| Crystal | Symmetry | Case | Method | Remark | Calculated width of the largest electronic gap close to EF [eV] | Calculated energy gap between occupied and unoccupied states [eV] | experiment |
|---|---|---|---|---|---|---|---|
| 2H-CuAlO2 | P63/mmc | - | DD-RSH-CAM | - | 4.410 | 4.410 | - |
| chalcopyrite CuInSe2 | I-42d | - | HSE06 hybrid DFT | - | 0.865 | 0.865 | band gap 1.02 eV (chalcopyrite, 300 K) |
| Rb₂ReCl₆ | Fm3̄m, No. 225 | - | DFT (PBEsol) | not the ground state | 0.830 | 0.830 | - |
| CuAlSnSe₄ | I4̄, No. 82 | point defect S_Se, substituted fraction x = 1/20 | DD-r²SCANH | - | 1.917 | 1.917 | undoped CuAlSnSe4 (tetragonal): band gap 1.9 eV |
| Ga₂Al₃As₄Sb | Imm2, No. 44 | point defect V_Al⁰ (site 3 of 3), 30-atom host supercell | DD-RSH-CAM | - | 1.200 | 0.000 | - |
| CsTlTe | P3m1, No. 156 | point defect Zn_Tl, substituted fraction x = 1/9 | HSE06 hybrid DFT | - | 1.678 | 0.000 | - |
| BaTl₂Cr₂O₈ | R3̄m, No. 166 | point defect V_Cr⁰, 26-atom host supercell | r²SCAN+rVV10 | - | 1.763 | 1.763 | - |
| Mg₂HfZrN₄ | P2/m, No. 10 | point defect Bi_Zr, substituted fraction x = 1/4 | r²SCAN+SOC | - | 0.451 | 0.000 | - |